| formula | space group | case | functional | result |
|---|---|---|---|---|
| tetragonal Ni₁₂AlP₃ | P4/mmm, No. 123 | +1.6% (100) biaxial strain, out-of-plane dimension fixed | HISS | DOS within ~0.4 eV of EF 0.369 states/eV per atom; E(ε) − E(0) 8.175 meV atom⁻¹; direction-averaged in-plane stress σip (positive for tension) 7.604 GPa |
| orthorhombic PbCd₂SnSe₄ | Pmmm, No. 47 | - | r2SCAN | DOS within ~0.4 eV of EF 0.145 states/eV per atom |
| trigonal WMoCo₈Al₂ | P3m1, No. 156 | - | PBEsol | DOS within ~0.4 eV of EF 1.365 states/eV per atom; spin polarization near EF -4.67 %; G_VRH 98.84 GPa; VRH-averaged elastic modulus E 262.2 GPa; single-crystal elastic constant C11 426.5 GPa; single-crystal elastic constant C12 170.1 GPa |
| orthorhombic Ta₃FePd | Cmme, No. 67 | - | PBEsol | DOS within ~0.4 eV of EF 0.850 states/eV per atom; spin polarization near EF -9.28 %; maximum local spin moment 1.953 μ_B |
| monoclinic Ba₃SrMn₂O₆ | C2, No. 5 | - | PBEsol | DOS within ~0.4 eV of EF 0.172 states/eV per atom; spin polarization near EF -21.27 %; maximum local spin moment 3.141 μ_B |
| monoclinic CaMg₅InGa | C2/c, No. 15 | in the unit cell of CaMg₅AlGa | LDA | DOS within ~0.4 eV of EF 0.349 states/eV per atom |
| orthorhombic CaLaY₂Te₄ | Cmmm, No. 65 | - | HSE06 | DOS within ~0.4 eV of EF 0.452 states/eV per atom |
| hexagonal Hf₂ZrMo₃N₆ | P6̄2m, No. 189 | - | r2SCAN | DOS within ~0.4 eV of EF 0.259 states/eV per atom |